wurtzite AlN, pair made of a N interstitial and a N interstitial, charge +1, spin 1/2, about C1 symmetry, nucleus: N with 2 N at 1.34 to 1.39 Å and 1 Al at 1.78 Å, part of the defect, 1.34 Å from the atom with the most spin; PBEsol on HSE06 geometries; isotropic part of the nitrogen-14 hyperfine tensor 12.0 MHz; ¹⁴N anisotropic hyperfine constant b (A∥ = a + 2b) 17.4 MHz; ¹⁴N NQCC 4.52 MHz; spin-up minus spin-down electron count in the atom's Voronoi cell 0.296 electrons
c-BN, pair made of a C substitutional on B and an O substitutional on N, charge -1, spin 1/2, about Cs symmetry, nucleus: N with 4 B at 1.52 to 1.57 Å, 3.53 Å from the atom with the most spin, mean of 2 alike; PBEsol on HSE06 geometries; isotropic part of the nitrogen-14 hyperfine tensor 8.00 MHz; ¹⁴N anisotropic hyperfine constant b (A∥ = a + 2b) 0.42 MHz; ¹⁴N NQCC -0.38 MHz; spin-up minus spin-down electron count in the atom's Voronoi cell 0.008 electrons